DFT results

Crystal; System; Functional; Remark; Shortest N–Ru distance between the molecule and the surface (N in the molecule, Ru in the surface) [Å]; Maximum relative elongation of the molecule's Si–N bonds on adsorption [%]; Q_Bader(adsorbate) [e]
bare Ru(10-10); (dimethylamino)trimethylsilane adsorbed, 0.92 nm² cell; r2SCAN+rVV10; r2SCAN+rVV10's magnetism here may be an artefact; 2.30; 5; 0.03